Simulation summary

When a sheet of GaSbSeTe2 is calculated with TPSS (remark: doubtful), the electron affinity χ is 4.41 eV.